Cs2NaTiF6 (space group Fm-3m) by DFT (r2SCAN) → maximum local moment m_max 0.70 Bohr magnetons, magnetization 0.07 T, E(lowest non-FM order) − E(FM) 0.0 meV per magnetic atom
LiCr4O2N3 (space group R-3m, no. 166) by DFT (r2SCAN) → maximum local moment m_max 2.37 Bohr magnetons, magnetization 0.00 T, E(lowest non-FM order) − E(FM) -205 meV per magnetic atom
Mn3Si (space group I4/mmm) by DFT (r2SCAN) → maximum local moment m_max 3.33 Bohr magnetons, magnetization 0.26 T, abs((N_↑ − N_↓)/(N_↑ + N_↓)) at EF 77 %, E(lowest non-FM order) − E(FM) -159 meV per magnetic atom [observed: Mn3Si (Heusler type, Fm-3m): ordered moment 0.2 μB (for Mn, Mn II site, approximate)]
Ni2TiO4 (space group Fd-3m) by r²SCAN+U → maximum local moment m_max 1.69 Bohr magnetons, magnetization 0.64 T, E(lowest non-FM order) − E(FM) 1 meV per magnetic atom
KNa2FeF6 (space group Fm-3m, no. 225) by r²SCAN+U (remark: the magnetic order is undecided) → maximum local moment m_max 4.08 Bohr magnetons, magnetization 0.00 T, E(lowest non-FM order) − E(FM) 0.0 meV per magnetic atom
FeAl2CrO6 (space group R3, no. 146) by r²SCAN+U → maximum local moment m_max 3.93 Bohr magnetons, magnetization 0.25 T, E(lowest non-FM order) − E(FM) -87 meV per magnetic atom
Ca3AgRuO6 (space group R-3c, no. 167) by DFT (r2SCAN) → maximum local moment m_max 1.53 Bohr magnetons, magnetization 0.00 T, E(lowest non-FM order) − E(FM) -24 meV per magnetic atom
Li3Mn(CN2)N (space group P4/nmm, no. 129) by r²SCAN+rVV10 → maximum local moment m_max 3.41 Bohr magnetons, magnetization 0.00 T, E(lowest non-FM order) − E(FM) -873 meV per magnetic atom
RbGdO2 (space group Fd-3m) by DFT-PBE → maximum local moment m_max 6.81 Bohr magnetons, magnetization 0.00 T, E(lowest non-FM order) − E(FM) -5 meV per magnetic atom
Ru2Cl3F5 (space group C2, no. 5) by r²SCAN+rVV10 → maximum local moment m_max 1.08 Bohr magnetons, magnetization 0.24 T, abs((N_↑ − N_↓)/(N_↑ + N_↓)) at EF 100 %, E(lowest non-FM order) − E(FM) 1 meV per magnetic atom
NbW2O3 (space group P4/mmm, no. 123) by DFT (r2SCAN) → maximum local moment m_max 0.20 Bohr magnetons, magnetization 0.14 T, abs((N_↑ − N_↓)/(N_↑ + N_↓)) at EF 24 %, E(lowest non-FM order) − E(FM) 0.0 meV per magnetic atom
Sc2Mn3Fe (space group R-3m, no. 166) by DFT (r2SCAN) (remark: the magnetic order is undecided) → maximum local moment m_max 3.41 Bohr magnetons, magnetization 0.00 T, abs((N_↑ − N_↓)/(N_↑ + N_↓)) at EF 0.0 %, E(lowest non-FM order) − E(FM) -115 meV per magnetic atom
KCoO2 (space group P212121, no. 19) by r²SCAN+U → maximum local moment m_max 2.70 Bohr magnetons, magnetization 0.00 T, E(lowest non-FM order) − E(FM) -250.1 meV per magnetic atom
NiFe2TiO6 (space group Imma, no. 74) by r²SCAN+U → maximum local moment m_max 3.97 Bohr magnetons, magnetization 0.05 T, E(lowest non-FM order) − E(FM) -114 meV per magnetic atom
K3TiS4 (space group P-421c) by r²SCAN+rVV10 → maximum local moment m_max 0.16 Bohr magnetons, magnetization 0.05 T, abs((N_↑ − N_↓)/(N_↑ + N_↓)) at EF 98 %, E(lowest non-FM order) − E(FM) 14 meV per magnetic atom
Mn4Ni4SnAs3 (space group Pm, no. 6) by DFT (r2SCAN) → maximum local moment m_max 3.95 Bohr magnetons, magnetization 1.02 T, abs((N_↑ − N_↓)/(N_↑ + N_↓)) at EF 54 %, E(lowest non-FM order) − E(FM) 17 meV per magnetic atom
Li3Mo4O8 (space group C2, no. 5) by r²SCAN+U (remark: the magnetic order is undecided) → maximum local moment m_max 1.72 Bohr magnetons, magnetization 0.00 T
ThMnSbN (space group P4/nmm, no. 129) by r²SCAN+rVV10 → maximum local moment m_max 4.02 Bohr magnetons, magnetization 0.00 T, E(lowest non-FM order) − E(FM) -348 meV per magnetic atom
Gd3MnCl (space group P3m1, no. 156) by DFT-PBE → maximum local moment m_max 7.33 Bohr magnetons, magnetization 1.22 T, abs((N_↑ − N_↓)/(N_↑ + N_↓)) at EF 10 %, E(lowest non-FM order) − E(FM) -10 meV per magnetic atom
Na2TlGdO4 (space group Fmmm, no. 69) by DFT (r2SCAN) → maximum local moment m_max 6.83 Bohr magnetons, magnetization 0.00 T, E(lowest non-FM order) − E(FM) -2 meV per magnetic atom
KCaO6(O2) (space group I-4c2, no. 120) by DFT (r2SCAN) → maximum local moment m_max 0.31 Bohr magnetons, magnetization 0.07 T, E(lowest non-FM order) − E(FM) -3 meV per magnetic atom
Tl2MnCr2O6 (space group P21/c, no. 14) by r²SCAN+rVV10 (remark: the magnetic order is undecided) → maximum local moment m_max 2.54 Bohr magnetons, magnetization 0.00 T, E(lowest non-FM order) − E(FM) -26 meV per magnetic atom
Pa2NiPTe (space group P63/mmc, no. 194) by DFT (r2SCAN) (remark: the magnetic order is undecided) → maximum local moment m_max 0.38 Bohr magnetons, magnetization 0.11 T, abs((N_↑ − N_↓)/(N_↑ + N_↓)) at EF 79 %, E(lowest non-FM order) − E(FM) 0.0 meV per magnetic atom
NbMn2Si2 (space group I4/mmm, no. 139) by DFT (r2SCAN) (remark: the magnetic order is undecided) → maximum local moment m_max 2.40 Bohr magnetons, magnetization 0.81 T, abs((N_↑ − N_↓)/(N_↑ + N_↓)) at EF 24 %, E(lowest non-FM order) − E(FM) 1.5 meV per magnetic atom